Computed values

r2SCAN+U gives a neutral oxygen vacancy defect in melilite-type CoBa2Si2O7 (Wyckoff position 8f (0.08, 0.2, 0.82), in the O-rich limit) an energy of formation of 5.9 eV.

r2SCAN with HSE06 band edges predicts that interstitial Cu in β-Ga2O3 (C2/m) (in the growth that favours it most) has a formation energy with the Fermi level at midgap of 1.79 eV.